Simulation summary

formula & case & functional & remark & result \\
\hline
A15 Mo3Ga & r2SCAN structure & LAK & - & ballistic-limit conductance per cross-sectional area, current crossing the (001) plane 0.620 ×10¹⁵ S/m²; ballistic-limit conductance per cross-sectional area, current crossing the (110) plane 0.551 ×10¹⁵ S/m²; ballistic-limit conductance per cross-sectional area, current crossing the (111) plane 0.554 ×10¹⁵ S/m² \\
tetragonal Hf0.5Zr0.5O2:Sn (P42/nmc, Sn at 12.5% of cations) & stress-free, one quasi-random Hf14Zr14Sn4O64 cell & HSE06 & the same calculation in r2SCAN+rVV10 missed its lab check; the tetragonal cell is distorted, and is tetragonal only on average & mean static relative permittivity at constant strain 40.8; smallest principal static relative permittivity, strain-clamped 17.4; middle eigenvalue of the static dielectric tensor at fixed strain 51.9; largest principal static εr at constant strain 53.2 \\